DFT results

cubic SrCaSc₄O₈ (F4̄3m)
functional: MACE-MPA-0+D3(BJ) (machine-learned potential)
Voigt–Reuss–Hill shear modulus: 40.00 GPa
Young's modulus (Voigt–Reuss–Hill average): 109.0 GPa
maximum zone-centre vibrational frequency of the computational cell: 621.0 cm^-1
Hill-averaged Poisson ratio: 0.363
longitudinal sound velocity vl (polycrystalline): 7.043 km s⁻¹
transverse sound velocity vt of the polycrystalline aggregate: 3.269 km s⁻¹